DFT results

Q: What does r2SCAN+rVV10 give for C10H11ClN2O2S [P-1, triclinic]?
A: The distance to the next valence band is 0.15 eV.